Simulation summary

According to vdW-DF-cx, Mn1 Se4 V1 (#10) (remark: doubtful: it includes the strain energy of another functional's geometry) has an enthalpy of mixing ΔH_mix from the P-3m1 end members MnSe2 and VSe2 of 19.62 meV atom⁻¹.